With r2SCAN+rVV10, we obtain for the Ta-terminated TaN(10−11) (tungsten carbide structure)/Na(110) interface an ideal work of separation of 1.37 J/m², a metal–substrate work of adhesion Wa (not exceeding 2σ_metal) of 0.53 J/m², a contact angle θ of 0 deg and an interfacial distance of 2.79 Å. Calculations on rhombohedral IrF3(01-12) on top of orthorhombic ZrO2(100) with r2SCAN+rVV10 yield an ideal work of separation of 2.37 J/m², a shortest interfacial contact distance of 2.03 Å and an interface dipole barrier of 1.04 eV. With r2SCAN+rVV10, we obtain for Os(0001) on Y2SiO5(001) (X2 oxyorthosilicate structure) (remark: this method failed a lab check: a work of adhesion's change between two substrates) an ideal work of separation of 1.08 J/m², a metal–substrate work of adhesion Wa (not exceeding 2σ_metal) of 1.08 J/m² and a contact angle θ of 135 deg. With r2SCAN+rVV10, we obtain for Cmc21 Ca3Ti2O7(100) on P4/nmm BiOI(001) an ideal work of separation of 0.34 J/m², a shortest interfacial contact distance of 3.39 Å and an interface dipole barrier of -0.03 eV. With r2SCAN+rVV10, we obtain for Fm-3m VN(100) on F-43m AlP(100) (remark: this method failed a lab check: work of separation) an ideal work of separation of 1.44 J/m². Calculations on trigonal SrMg2N2(0001) on top of cubic ZnRh2O4(111) with r2SCAN+rVV10 yield an ideal work of separation of 2.53 J/m², a shortest interfacial contact distance of 2.01 Å and an interface dipole barrier of -0.24 eV. With r2SCAN+rVV10, we obtain for the Ca-terminated CaTiO3(010) (orthorhombic perovskite structure)/Au(111) interface (remark: this method failed a lab check: a work of adhesion's change between two substrates) an ideal work of separation of 0.82 J/m², a metal–substrate work of adhesion Wa (not exceeding 2σ_metal) of 0.82 J/m² and a contact angle θ of 110 deg. With r2SCAN+rVV10, we obtain for cubic MgO(100) on top of tetragonal AgAlS2(101) an ideal work of separation of 0.92 J/m², a shortest interfacial contact distance of 1.83 Å and an interface dipole barrier of -2.96 eV. Calculations on the SiO2(110) (rutile structure)/Sb(0001) interface with r2SCAN+rVV10 (remark: this method failed a lab check: a work of adhesion's change between two substrates) yield an ideal work of separation of 0.29 J/m², a metal–substrate work of adhesion Wa (not exceeding 2σ_metal) of 0.29 J/m² and a contact angle θ of 91 deg. Calculations on R-3c TeO3(11-20) on P3121 Te(10-10) with r2SCAN+rVV10 yield an ideal work of separation of 1.23 J/m², a shortest interfacial contact distance of 1.92 Å and an interface dipole barrier of 1.39 eV. Calculations on tetragonal TaNi2(001) on top of monoclinic Nb6C5(021) with r2SCAN+rVV10 yield an ideal work of separation of 4.04 J/m², a shortest interfacial contact distance of 1.89 Å and a ΔΦ (TaNi2 relative to Nb6C5) of 1.78 eV. With r2SCAN+rVV10, we obtain for P42/mnm TiO2(101) on Cmcm BaPdS2(010) an ideal work of separation of 0.56 J/m², a shortest interfacial contact distance of 2.63 Å and an interface dipole barrier of 1.30 eV. Calculations on tetragonal Cu2CdSnTe4(101) on top of cubic GaP(110) with r2SCAN+rVV10 yield an ideal work of separation of 0.81 J/m², a shortest interfacial contact distance of 2.47 Å and an interface dipole barrier of 0.17 eV. With r2SCAN+rVV10, we obtain for cubic HfRu(100) on top of rhombohedral AgInO2(01-12) (remark: this method failed a lab check: work of separation) an ideal work of separation of 3.33 J/m². Calculations on orthorhombic NiSi(111) on top of tetragonal In(101) with r2SCAN+rVV10 yield an ideal work of separation of 2.27 J/m², a shortest interfacial contact distance of 2.51 Å and a ΔΦ (NiSi relative to In) of 0.54 eV. With r2SCAN+rVV10, we obtain for hexagonal WC(10-10) on top of cubic MgAg(100) an ideal work of separation of 2.55 J/m², a shortest interfacial contact distance of 2.17 Å and a ΔΦ (WC relative to MgAg) of 1.91 eV. With r2SCAN+rVV10, we obtain for hexagonal Zn(0001) on top of orthorhombic InSbS3(001) (remark: this method failed a lab check: work of separation) an ideal work of separation of 0.30 J/m². With r2SCAN+rVV10, we obtain for Ag(111) on VSi2(0001) (C40 structure) an ideal work of separation of 2.00 J/m², a metal–substrate work of adhesion Wa (not exceeding 2σ_metal) of 2.00 J/m², a contact angle θ of 52 deg and an interfacial distance of 2.29 Å. With r2SCAN+rVV10, we obtain for R-3m MoB2(10-11) on I4/mcm Mo5Si3(110) an ideal work of separation of 5.21 J/m², a shortest interfacial contact distance of 2.12 Å and a ΔΦ (MoB2 relative to Mo5Si3) of 0.68 eV. With r2SCAN+rVV10, we obtain for tetragonal Ba2ZrS4(001) on top of tetragonal CdZnTe2(100) [zincblende (110)] an ideal work of separation of 0.35 J/m², a shortest interfacial contact distance of 2.56 Å and an interface dipole barrier of -1.57 eV. Calculations on cubic YPd3(111) on top of trigonal SrMg2N2(0001) with r2SCAN+rVV10 (remark: this method failed a lab check: work of separation) yield an ideal work of separation of 1.50 J/m². With r2SCAN+rVV10, we obtain for cubic TiC(100) on top of rhombohedral ZnSnO3(11-20) (remark: this method failed a lab check: work of separation) an ideal work of separation of 1.84 J/m². Calculations on tetragonal Mo3B2(110) on top of cubic La(110) with r2SCAN+rVV10 yield an ideal work of separation of 3.67 J/m², a shortest interfacial contact distance of 2.52 Å and a ΔΦ (Mo3B2 relative to La) of 2.19 eV. Calculations on cubic SrO(100) on top of rhombohedral GeTe(11-20) with r2SCAN+rVV10 yield an ideal work of separation of 0.37 J/m², a shortest interfacial contact distance of 3.47 Å and an interface dipole barrier of -0.64 eV.